First-principles data

Within DFT (r2SCAN), an O atom (bonded to 2 In, 1 Ga and 1 Zn; 3.28 Å from the defect) at an O vacancy holding one H (charge -1; as H on metal; the missing O was bonded to 1 In and 3 Zn; nearest metals Zn at 1.7 Å, In at 2.0 Å, Zn at 2.3 Å, Zn at 3.1 Å and Zn at 3.2 Å) in low-density non-crystalline InGaZnO4 (mass density 4.75 g/cm³) (remark: not checked against measurements; a learned potential made the glass; it may ionize in a larger cell; metals trap two of the electrons, and in HSE06 such forms are almost never as stable as charge +1; without the cell's charged background, about 0.2 eV higher per unit of positive charge; with the core hole its sign may differ) is found to have an initial-state O 1s binding-energy shift (relative to its element's mean in the defect-free film) of -0.01 eV and an initial-state O 1s binding-energy shift (relative to the same atom without the defect) of -0.35 eV.